Calculated properties

According to transition-state theory on rev-vdW-DF2//r2SCAN+rVV10 (no better than guessing on published processes), the initial uptake of tris(acetylacetonato)ruthenium with no inhibitor on clean ruthenium (0001) versus OH-terminated amorphous TiO2 (4.1 OH/nm²) (precursor gas at 10 Pa) (remark: this method missed its lab check on sticking probabilities; first steps on ideal surfaces, not a film's selectivity; one patch of a glass that a learned potential made; this approach missed its lab check on selectivity; uptake on Ru(0001) may be too high; uptake on TiO2 may be too high) has an orders of magnitude by which uptake on Ru(0001) is faster than on TiO2 at 150 °C of 9.5, an orders of magnitude by which uptake on Ru(0001) is faster than on TiO2 at 250 °C of 9.2 and an orders of magnitude by which uptake on Ru(0001) is faster than on TiO2 at 350 °C of 9.1.